Calculated properties

harmonic transition-state theory on rev-vdW-DF2 predicts that the surface reaction CHCHCHCHCCHC_ads → CCHCHCHCCHC_ads + H_ads on single-crystal Ir(111) (remark: this method missed its lab check on barriers) has a log10 of the forward rate constant in s⁻¹ at 200 °C of 8.5, a log10 of the forward rate constant in s⁻¹ at 300 °C of 9.3, a log10 of the forward rate constant in s⁻¹ at 400 °C of 9.9 and a log10 of the reverse rate constant in s⁻¹ at 300 °C, per site at unit coverages of 7.1.